{"formula": "Sn₂HfTiO₆", "sg": "Amm2, no. 38", "case": "uniaxial strain ∥ [001]: -1.2%", "xc": "LAK", "directionally averaged hole effective mass (harmonic mean) [m₀]": 0.513}
{"formula": "WMoSSe₃", "sg": "Cm, no. 8", "case": "under biaxial strain of -2.4% in the (100) plane, other dimensions fixed", "xc": "PBE+D3(BJ)", "directionally averaged hole effective mass (harmonic mean) [m₀]": 0.986, "E_strained − E_unstrained [meV per atom]": 17.92, "average in-plane stress (tensile positive) [GPa]": -6.541}
{"formula": "ScZnAlO₄", "sg": "R3m, no. 160", "case": "(0001) plane strained biaxially by -3.6%", "xc": "PBEsol", "remark": "doubtful", "directionally averaged hole effective mass (harmonic mean) [m₀]": 1.793}
{"formula": "PbCdSSe", "sg": "P3m1", "xc": "LDA", "directionally averaged hole effective mass (harmonic mean) [m₀]": 0.619}
{"formula": "Ba₂PbSn₃O₉", "sg": "P4/mmm, no. 123", "case": "+3% strain along [100], no Poisson relaxation", "xc": "PBE", "remark": "doubtful", "directionally averaged hole effective mass (harmonic mean) [m₀]": 1.172}
{"formula": "ordered Sc₀.₅In₀.₅N", "sg": "R3̄m, no. 166", "xc": "PBE", "remark": "doubtful", "directionally averaged hole effective mass (harmonic mean) [m₀]": 0.426}
{"formula": "GeSi₂N₄", "sg": "Pm, no. 6", "case": "(100) plane strained biaxially by -2.4%", "xc": "LDA", "remark": "doubtful", "directionally averaged hole effective mass (harmonic mean) [m₀]": 4.553, "E_strained − E_unstrained [meV per atom]": 17.60}
{"formula": "Ga3AlB2N6", "sg": "Cm", "xc": "PBEsol", "directionally averaged hole effective mass (harmonic mean) [m₀]": 0.665}
{"formula": "Pb₃ZrHf₂O₉", "sg": "P4/mmm, no. 123", "xc": "PBEsol", "remark": "doubtful", "directionally averaged hole effective mass (harmonic mean) [m₀]": 0.466}
{"formula": "LaLuY2O6", "sg": "Pm", "case": "-2% uniaxial strain along [010]", "xc": "LAK", "remark": "doubtful", "directionally averaged hole effective mass (harmonic mean) [m₀]": 1.254}
{"formula": "cubic caesium germanium bromide", "sg": "Pm3̄m, no. 221", "xc": "LAK", "directionally averaged hole effective mass (harmonic mean) [m₀]": 0.087}
{"formula": "PbCd₂S₃", "sg": "Cc, no. 9", "case": "uniaxial strain ∥ [010]: -3.6%", "xc": "PBE", "directionally averaged hole effective mass (harmonic mean) [m₀]": 1.101}
{"formula": "ScZnAlC₂", "sg": "P4̄m2, no. 115", "xc": "RPBE", "directionally averaged hole effective mass (harmonic mean) [m₀]": 2.158}
{"formula": "LiBiHfZrO₆", "sg": "I4̄, no. 82", "xc": "RPBE", "directionally averaged hole effective mass (harmonic mean) [m₀]": 1.547}
{"formula": "Sr₃Nb₂O₈", "sg": "R3̄m, no. 166", "xc": "PBE", "remark": "doubtful", "directionally averaged hole effective mass (harmonic mean) [m₀]": 2.273}
{"formula": "Ga₄TeSeS₂", "sg": "P3m1, no. 156", "xc": "r²SCAN+D3(BJ)", "directionally averaged hole effective mass (harmonic mean) [m₀]": 0.272, "VRH shear modulus G [GPa]": 20.18, "Young's modulus (Voigt–Reuss–Hill average) [GPa]": 49.89, "stiffness matrix element C11 [GPa]": 103.6, "stiffness matrix element C12 [GPa]": 27.03}
{"formula": "OsSe₂ (osmium diselenide)", "sg": "Pnnm, no. 58", "case": "same cell size and shape as FeSe₂", "xc": "PBEsol", "directionally averaged hole effective mass (harmonic mean) [m₀]": 0.479}
{"formula": "Ni₄TiSiO₈", "sg": "F4̄3m, no. 216", "xc": "RPBE", "directionally averaged hole effective mass (harmonic mean) [m₀]": 1.619, "maximum local spin moment [Bohr magnetons]": 1.522}
{"formula": "Ga₃SeS₂", "sg": "C2/m, no. 12", "case": "(010) plane strained biaxially by +0.8%", "xc": "PBE+D3(BJ)", "directionally averaged hole effective mass (harmonic mean) [m₀]": 0.342, "E_strained − E_unstrained [meV per atom]": 0.633, "average in-plane stress (tensile positive) [GPa]": 0.552}
{"formula": "TlLiNiF₄", "sg": "I4mm, no. 107", "xc": "LDA+U", "directionally averaged hole effective mass (harmonic mean) [m₀]": 1.293, "maximum local spin moment [Bohr magnetons]": 1.756}
{"formula": "Li4PCl", "sg": "R-3m", "case": "+2% biaxial strain in the (0001) plane, other dimensions held", "xc": "revPBE+D3(BJ)", "remark": "doubtful", "directionally averaged hole effective mass (harmonic mean) [m₀]": 0.537}
{"formula": "Sc4YN5", "sg": "R-3m", "xc": "SCAN", "directionally averaged hole effective mass (harmonic mean) [m₀]": 0.353}
{"formula": "thortveitite-type YDS", "xc": "PBE", "directionally averaged hole effective mass (harmonic mean) [m₀]": 2.683}
{"formula": "HfSnO₄", "sg": "P2/c, no. 13", "case": "under biaxial strain of -3.6% in the (010) plane, other dimensions fixed", "xc": "PBE", "remark": "doubtful", "directionally averaged hole effective mass (harmonic mean) [m₀]": 3.443}
{"formula": "MgAl2SnO6", "sg": "R32", "xc": "SCAN", "directionally averaged hole effective mass (harmonic mean) [m₀]": 0.742}
{"formula": "CaZn₃S₄", "sg": "Amm2, no. 38", "xc": "WC", "remark": "doubtful", "directionally averaged hole effective mass (harmonic mean) [m₀]": 0.520}
{"formula": "Sc2InAl3N6", "sg": "Cm", "xc": "TPSS", "directionally averaged hole effective mass (harmonic mean) [m₀]": 0.744}
{"formula": "Pb₂SnI₆", "sg": "P3m1, no. 156", "case": "under biaxial strain of +4.5% in the (0001) plane, other dimensions fixed", "xc": "LDA", "directionally averaged hole effective mass (harmonic mean) [m₀]": 1.975}
{"formula": "BaCaZr2O6", "sg": "Pm", "xc": "LDA", "directionally averaged hole effective mass (harmonic mean) [m₀]": 1.642}
{"formula": "21R-carborundum", "case": "(0001) plane strained biaxially by +2%", "experiment": "unstrained SiC (phase not stated): hole mass 1 m_e (mean value)", "xc": "GFN1-xTB (tight binding)", "directionally averaged hole effective mass (harmonic mean) [m₀]": 0.740, "E_strained − E_unstrained [meV per atom]": 13.36, "average in-plane stress (tensile positive) [GPa]": 9.172}
{"formula": "Mo4S7Se", "sg": "Cm", "xc": "WC", "directionally averaged hole effective mass (harmonic mean) [m₀]": 0.746}
{"formula": "Li4TiO4", "sg": "Cmcm", "case": "+0.5% uniaxial strain along [001]", "xc": "PBE+U", "remark": "doubtful", "directionally averaged hole effective mass (harmonic mean) [m₀]": 2.071}